{"compound": "W", "space_group": "Im-3m", "system": "ordered alloy with manganese at a site fraction x = 1/16 on the tungsten sublattice, charge-neutral W15Mn cell with Pm-3m symmetry, uniaxial tensile loading along [100], all other stress components relaxed to zero", "method": "DFT (PBEsol)", "remark": "may be of another magnetic state", "true stress σ at a tensile strain of 15% [GPa]": 26.5, "true stress σ at a tensile strain of 17.5% [GPa]": 25.2}
{"compound": "ZnS", "space_group": "P63mc", "system": "wurtzite, uniaxial tension along [2-1-10], all other stress components relaxed", "method": "RPBE", "true stress σ at a tensile strain of 15% [GPa]": 8.34, "true stress σ at a tensile strain of 17.5% [GPa]": 8.83, "true stress σ at a tensile strain of 20% [GPa]": 9.10, "true stress σ at a tensile strain of 22.5% [GPa]": 9.19, "true stress σ at a tensile strain of 25% [GPa]": 9.06, "true stress σ at a tensile strain of 27.5% [GPa]": 8.77}
{"compound": "Mo", "space_group": "Im-3m", "system": "ordered alloy with nickel at a site fraction x = 1/16 on the molybdenum sublattice, charge-neutral Mo15Ni cell with Pm-3m symmetry, uniaxial tensile loading along [100], all other stress components relaxed to zero", "method": "DFT (PBEsol)", "true stress σ at a tensile strain of 1% [GPa]": 3.32, "true stress σ at a tensile strain of 2.5% [GPa]": 7.94, "true stress σ at a tensile strain of 5% [GPa]": 14.6, "true stress σ at a tensile strain of 7.5% [GPa]": 19.8, "true stress σ at a tensile strain of 10% [GPa]": 23.2, "true stress σ at a tensile strain of 11.2% [GPa]": 23.9}
{"compound": "InP", "space_group": "F-43m", "system": "ordered alloy with tellurium at a site fraction x = 1/8 on the phosphorus sublattice, In8P7Te (F-43m), uncharged cell, stretched in the [111] direction with all other strains free to relax", "method": "r2SCAN meta-GGA", "true stress σ at a tensile strain of 1% [GPa]": 0.59, "true stress σ at a tensile strain of 2.5% [GPa]": 1.62, "true stress σ at a tensile strain of 5% [GPa]": 3.49, "true stress σ at a tensile strain of 7.5% [GPa]": 5.40, "true stress σ at a tensile strain of 10% [GPa]": 7.14, "true stress σ at a tensile strain of 12.5% [GPa]": 8.58}
{"compound": "GeTe", "space_group": "R3m", "system": "polar rhombohedral structure, in uniaxial strain normal to (11-20), lateral lattice held", "method": "RPBE", "true stress σ at a tensile strain of 1.2% [GPa]": 0.85, "true stress σ at a tensile strain of 3% [GPa]": 1.98}
{"compound": "Ti2N", "space_group": "P42/mnm", "system": "anti-rutile-type structure, in tension along [001], other stresses relaxed", "method": "r2SCAN meta-GGA", "true stress σ at a tensile strain of 15% [GPa]": 35.9, "true stress σ at a tensile strain of 17.5% [GPa]": 38.2, "true stress σ at a tensile strain of 20% [GPa]": 40.0, "true stress σ at a tensile strain of 22.5% [GPa]": 41.0, "true stress σ at a tensile strain of 25% [GPa]": 41.7, "true stress σ at a tensile strain of 27.5% [GPa]": 41.9}
{"compound": "ZnO", "space_group": "P63mc", "system": "wurtzite, [0001] tension under constant 2 GPa hydrostatic tensile stress, other stress components relaxed, stress and strain relative to the hydrostatic state", "method": "r2SCAN meta-GGA", "true stress σ at a tensile strain of 15% [GPa]": 24.7, "true stress σ at a tensile strain of 15.6% [GPa]": 24.6, "true stress σ at a tensile strain of 16.2% [GPa]": 24.6, "true stress σ at a tensile strain of 17.5% [GPa]": 11.9}
{"compound": "Re", "space_group": "P63/mmc", "system": "tensile axis ∥ [10-10], all other σij = 0", "method": "RPBE", "remark": "in r2SCAN the structure is unstable, or nearly so, even before it's strained", "true stress σ at a tensile strain of 15% [GPa]": 38.3, "true stress σ at a tensile strain of 17.5% [GPa]": 41.2, "true stress σ at a tensile strain of 20% [GPa]": 42.9, "true stress σ at a tensile strain of 22.5% [GPa]": 43.5, "true stress σ at a tensile strain of 25% [GPa]": 43.4, "true stress σ at a tensile strain of 27.5% [GPa]": 41.6}